DFT results

Sr6Ag3AlSn2 (C2) | DFT (r2SCAN) | average nearest-neighbor distance around Al (CN = 2) 2.743 Å | average nearest-neighbor distance around Sn (CN = 2) 2.993 Å
orthorhombic Al2 As1 In2 N2 P1 (Pmm2, orthorhombic) | DFT (r2SCAN) | average nearest-neighbor distance around Al (CN = 2) 1.979 Å